{"formula": "bare W(110) surface", "case": "reaction Mo(NMe2)4 → C8H23MoN4* + H* (by C-H scission; Mo(NMe2)4 = tetrakis(dimethylamido)molybdenum) at a full inhibitor layer of aniline (bound by aniline → C6H6N* + ½ H2; 2.7 per nm²), supercell area of 1.48 nm²", "xc": "r²SCAN+rVV10", "remark": "the inhibitors move aside, over an unknown barrier", "reacting C···H separation at the transition state [angstrom]": 1.73, "reacting H···W separation at the transition state [angstrom]": 2.13, "reacting C···W separation at the transition state [angstrom]": 3.13}
{"formula": "bare Ru(0001) surface", "case": "reaction Ru(EtCp)2 → C14H17Ru* + H* (by C-H scission; Ru(EtCp)2 = bis(ethylcyclopentadienyl)ruthenium) at a full inhibitor layer of phenol (bound by phenol → C6H5O* + ½ H2; 2.5 per nm²), less one molecule per cell,, supercell area of 1.57 nm²", "xc": "r²SCAN+rVV10", "remark": "an unconfirmed saddle", "reacting C···H separation at the transition state [angstrom]": 1.42, "reacting H···Ru separation at the transition state [angstrom]": 1.70, "reacting C···Ru separation at the transition state [angstrom]": 2.20}